Computed values

compound, symmetry, functional, enthalpy of formation [eV per atom]
Th₃As₅S, C2/m, DFT (r2SCAN), -1.43
ZnZrN₂, R3̄m, hybrid DFT (HSE06), -0.93